r²SCAN predicts that a neutral Ge-on-Ir antisite (site 2 of 3) in Ca2Ir4ZnGe3 (space group P-4m2) (30-atom cell) has a DOS near E_F (about ±0.4 eV) of 0.391 states/eV per atom. HISS predicts that selenium replacing sulfur in CSV2 (space group R-3m) (1 out of 7) has a DOS near E_F (about ±0.4 eV) of 0.343 states/eV per atom.